Computed values

CaNiIn2 (space group Cmcm), (001) surface, 7.5 Å film; r²SCAN+rVV10 (remark: doubtful); density of states within about 0.2 eV of the Fermi energy 0.629 states/eV per atom
ScZrZn2 (space group P4/mmm); BLYP; density of states within about 0.2 eV of the Fermi energy 0.926 states/eV per atom; mean magnitude of the group velocity on the Fermi surface 2.133 10⁵ m/s
VMo3, (010) surface slab, roughly 9 Å in thickness, corresponding to a {110} face of the cubic parent; DFT-PBEsol (remark: doubtful); density of states within about 0.2 eV of the Fermi energy 0.776 states/eV per atom
Ba4PdAu (space group C2/c), (001) surface, 6.4 Å film; optB88-vdW; density of states within about 0.2 eV of the Fermi energy 0.803 states/eV per atom
RhIn2 (space group Fm-3m), (111) surface, 10.9 Å film; LDA+SOC; density of states within about 0.2 eV of the Fermi energy 0.565 states/eV per atom
Zr3Ru2NiGa3 (space group P-62m); DFT-PBEsol; density of states within about 0.2 eV of the Fermi energy 0.647 states/eV per atom; shear modulus (VRH average) 71.29 GPa; E_Hill 187.0 GPa; c11 254.1 GPa; c12 113.0 GPa; c13 133.5 GPa
HfZrZn4 (space group Immm); HISS; density of states within about 0.2 eV of the Fermi energy 0.446 states/eV per atom
Ti4RuAg (110) (space group P4/mmm), thickness t = 8.5 Å; hybrid DFT (HSE06); density of states within about 0.2 eV of the Fermi energy 0.593 states/eV per atom
Y2TeS (space group P6_3/mmc); hybrid DFT (HSE06); density of states within about 0.2 eV of the Fermi energy 0.213 states/eV per atom
Zr8Au (001) (space group I4/mmm), thickness t = 6.3 Å; DFT-PBEsol (remark: doubtful); density of states within about 0.2 eV of the Fermi energy 1.364 states/eV per atom
Nb2VMo (110) (space group Fm-3m), thickness t = 6.7 Å; BLYP; density of states within about 0.2 eV of the Fermi energy 1.299 states/eV per atom
V3S4 (110) (space group C2/m), thickness t = 6.1 Å; DFT (r2SCAN) (remark: not the ground state; doubtful); density of states within about 0.2 eV of the Fermi energy 0.337 states/eV per atom; spin polarization ratio near the Fermi energy 86.57 %; highest spin moment of any atom 1.960 μ_B
TaW3 (100) (space group Immm), thickness t = 9.5 Å; SOGGA; density of states within about 0.2 eV of the Fermi energy 0.781 states/eV per atom
Mn2PAs (space group Pmn21), (100) surface, 9.7 Å film; DFT-PBEsol; density of states within about 0.2 eV of the Fermi energy 0.572 states/eV per atom; spin polarization ratio near the Fermi energy -25.21 %; highest spin moment of any atom 2.756 μ_B
ScIrGa (10-10) (space group P-62m), thickness t = 18.2 Å; DFT (r2SCAN); density of states within about 0.2 eV of the Fermi energy 0.591 states/eV per atom
BaCuSi (space group P-6m2), (11-20) surface, 12.3 Å film; r²SCAN+SOC; density of states within about 0.2 eV of the Fermi energy 0.830 states/eV per atom
V8W (101) (space group I4/mmm), thickness t = 5.7 Å; DFT (r2SCAN); density of states within about 0.2 eV of the Fermi energy 1.334 states/eV per atom
MgScGa (space group P63/mmc), (10-10) surface, 4.1 Å film; SCAN+rVV10; density of states within about 0.2 eV of the Fermi energy 1.143 states/eV per atom
Ag8Cu (001) (space group P-1), thickness t = 12.2 Å; DFT (r2SCAN); density of states within about 0.2 eV of the Fermi energy 0.261 states/eV per atom
Nb7Mo (100) (space group I4/mmm), thickness t = 9.2 Å; r²SCAN+D3(BJ)-ATM; density of states within about 0.2 eV of the Fermi energy 1.126 states/eV per atom
ScMoO2 (10-10) (space group R-3m), thickness t = 3.5 Å; DFT-PBEsol; density of states within about 0.2 eV of the Fermi energy 0.723 states/eV per atom
MoPd5 (010) (space group Cmmm), thickness t = 17.4 Å; r²SCAN+SOC; density of states within about 0.2 eV of the Fermi energy 0.845 states/eV per atom
PtCu2 (10-10) (space group P-3m1), thickness t = 4.6 Å; DFT (r2SCAN); density of states within about 0.2 eV of the Fermi energy 0.603 states/eV per atom
hexagonal Ni3N (11-20), thickness t = 4.5 Å; DFT-PBEsol; density of states within about 0.2 eV of the Fermi energy 1.085 states/eV per atom